We ran DFT-PBEsol on a (100) film of Fr2SnI4 (about 12 Å thick (on the ordered crystal's own axes), with Br for the outermost I) and found that its nearest-neighbor distance averaged over all atoms is 3.203 Å, its thickness t measured between outermost atomic centres is 9.001 Å and its nearest-neighbour separation between a substitutional atom and the host film is 2.763 Å. When the (100) surface plane of TiCoAl (I4mm) (5.6 Å film) is calculated with DFT-r2SCAN, the nearest-neighbor distance averaged over all atoms is 2.429 Å, the film thickness (nucleus to nucleus) is 4.410 Å and the minimum distance between any two atoms is 2.375 Å. When a sheet of YInSe3 (R3m) (1 layer) is calculated with r2SCAN+D3(BJ), the nearest-neighbor distance averaged over all atoms is 2.630 Å, the thickness t measured between outermost atomic centres is 6.752 Å and the unit-cell edge length a is 4.143 Å. We ran DFT-r2SCAN on the (11-20) surface plane of Ru5Pt (P-6m2) (4.1 Å film) and found that its nearest-neighbor distance averaged over all atoms is 2.464 Å, its film thickness (nucleus to nucleus) is 2.793 Å and its minimum distance between any two atoms is 2.415 Å. We ran DFT-HSE06 on the (010) surface plane of MgZn2Te3 (Cc) (13.2 Å film) and found that its nearest-neighbor distance averaged over all atoms is 2.652 Å, its film thickness (nucleus to nucleus) is 11.45 Å and its minimum distance between any two atoms is 2.588 Å. We ran DFT-r2SCAN on the (11-20) surface plane of Ba3SnN (P63/mmc) (11.3 Å film) and found that its nearest-neighbor distance averaged over all atoms is 2.857 Å, its film thickness (nucleus to nucleus) is 11.07 Å and its minimum distance between any two atoms is 2.536 Å. When the (010) surface plane of ScSbTe (Pnma) (8.1 Å film) is calculated with DFT-r2SCAN, the nearest-neighbor distance averaged over all atoms is 2.904 Å, the film thickness (nucleus to nucleus) is 7.018 Å and the minimum distance between any two atoms is 2.844 Å. When the (001) surface plane of FePd3Au (C2/c) (4.5 Å film) is calculated with DFT-PBEsol, the nearest-neighbor distance averaged over all atoms is 2.610 Å, the film thickness (nucleus to nucleus) is 2.527 Å and the minimum distance between any two atoms is 2.553 Å. We ran DFT-HSE06 on the (010) surface of AgCdInS3 (Cm) (4.1 Å film) and found that its nearest-neighbor distance averaged over all atoms is 2.420 Å, its film thickness (nucleus to nucleus) is 2.823 Å and its minimum distance between any two atoms is 2.387 Å. We ran DFT-PBEsol on a slab model of the (10-10) surface of TaPd3 (about 14 Å thick ({10-10} on the underlying hexagonal axes), with Ni for the outermost Pd) and found that its nearest-neighbor distance averaged over all atoms is 2.611 Å, its thickness t measured between outermost atomic centres is 12.16 Å and its nearest-neighbour separation between a substitutional atom and the host film is 2.409 Å. We ran DFT-r2SCAN on the (101) surface plane of BaNiAuP (P4/nmm) (3.7 Å film) and found that its nearest-neighbor distance averaged over all atoms is 2.536 Å, its film thickness (nucleus to nucleus) is 2.963 Å and its minimum distance between any two atoms is 2.142 Å. When the (110) surface of Hf2VPt (P4/mmm) (6.9 Å film) is calculated with DFT-r2SCAN, the nearest-neighbor distance averaged over all atoms is 2.794 Å, the film thickness (nucleus to nucleus) is 4.698 Å and the minimum distance between any two atoms is 2.737 Å.